Simulation summary

formula, symmetry, functional, remark, net magnetic moment μ [μB/atom]
LaNbS4, Fmm2, r2SCAN+rVV10, -, 0.00
O5Rh2Zn, Cc, r2SCAN meta-GGA, the magnetic order is undecided, 0.25
B6Co12Ni10V, Fm-3m, r2SCAN meta-GGA, the magnetic order is undecided, 0.61
Zn5CN2, P-4m2, r2SCAN+rVV10, -, 0.00